First-principles data

According to optB88-vdW, the (11-20) surface of HfCu2 (P6/mmm) (12.7 Å film) has a computed energy band gap of 0.00 eV. According to DFT-r2SCAN, Fe3Co2NiGe3 (Amm2) has a volumetric mass density of 8.335 g/cm3, an average nearest-neighbor distance of 2.380 Å, an a-axis lattice constant of 3.482 Å, a unit-cell edge length b of 10.50 Å, a c-axis lattice parameter of 6.125 Å and a Co–neighbour distance averaged over the 4 closest atoms of 2.317 Å. At the TPSS level, Au replacing Be in B3 beryllium monosulfide (sublattice concentration 1/16) shows a computed largest Eg near the Fermi energy of 2.799 eV and a computed ε(lowest unoccupied) − ε(highest occupied) of 0.000 eV. As measured, undoped BeS (F-43m) has a band gap of 5.5 eV. According to DFT-PBEsol, SrPdAl3 (I4mm, no. 107) has a lowest ω_opt(Γ) (< 0 if imaginary) of 102.9 cm⁻¹. According to DFT-r2SCAN, a sheet of stannic selenide (SnSe2) (R-3m, no. 166) (5 layers thick) has an electron affinity of 5.50 eV. Experiment gives SnSe2 (P-3m1) an electron affinity of 5.18 eV (n-type). At the PET-OMAD-S (machine-learned potential) level, BaSrCdHg3 (R3m, no. 160) shows an aggregate shear-wave velocity VS of 1.072 km/s and a Debye characteristic temperature from elastic data of 119.0 K. According to SOGGA11, a neutral V-on-Mn antisite in V4W3Mn (P4/mmm) (32-atom cell, from the pure elements) (remark: doubtful: it includes the strain energy of another functional's geometry) has a defect formation enthalpy ΔHf of 0.60 eV. According to DFT-PBEsol, neutral Ca on the Sn site in Ca2ZnSn (P4/mmm, no. 123) (periodic cell with 32 atoms) has a near-Fermi-level density of states (DOS, window half-width ≈ 0.4 eV) of 0.466 states/eV per atom. According to HSE12s, the (100) surface of Ag2HgGeTe4 (I-42m, no. 121) (15.8 Å thick layer) has a computed energy band gap of 1.03 eV. According to r2SCAN+rVV10, a neutral Mn-site vacancy in Ba2IrMnO6 (Fm-3m, no. 225) (periodic cell with 40 atoms) has a near-Fermi-level density of states (DOS, window half-width ≈ 0.4 eV) of 0.366 states/eV per atom, a spin polarization around the Fermi energy of 43.05 %, a total spin moment per cell of 21.15 Bohr magnetons and a max. atomic spin moment ms of 3.206 Bohr magnetons. At the DFT-r2SCAN level, Y5Au4Al (P4/mmm) shows a formation energy from the elements of -0.84 eV/atom. At the r2SCAN+D4 level, a sheet of LiCN4H2O (P-1, no. 2) (thickness 1 layer) shows an IP of 5.94 eV. At the PET-OMat-S (machine-learned potential) level, Co replacing Sc in B1 scandium monoselenide (sublattice concentration 1/16) shows a substitution energy E_sub of 1.44 eV. At the HISS level, the (110) surface of Mg3ZrAu2 (Pmc21, no. 26) (4.0 Å thick layer) shows a work function Φ of 3.66 eV. According to DFT-PBEsol, Hf2SiGeO8 (I-4m2, no. 119) has a hole conductivity effective mass (directional harmonic mean) of 2.703 m₀, a G_VRH of 100.3 GPa, a VRH-averaged elastic modulus E of 262.0 GPa, a C11 of 408.8 GPa, a C12 of 81.16 GPa and a C13 of 148.8 GPa. At the CAM-B3LYP level, Nb replacing Zr (site 3 of 6) in Zr6O11 (Pmm2, no. 25) (16.7% Nb-doped) shows a computed ε(lowest unoccupied) − ε(highest occupied) of 3.159 eV, a total spin moment per cell of 1 Bohr magnetons and a max. atomic spin moment ms of 0.613 Bohr magnetons.